With PBEsol+D3, we obtain for a neutral B-on-P antisite in AlBNP (P-6m2) (under +1.5% of biaxial strain in the (0001) plane (on the ordered crystal's own axes), 48-atom cell, from the pure elements) (remark: doubtful: it includes the strain energy of another functional's geometry) a formation enthalpy of 2.46 eV.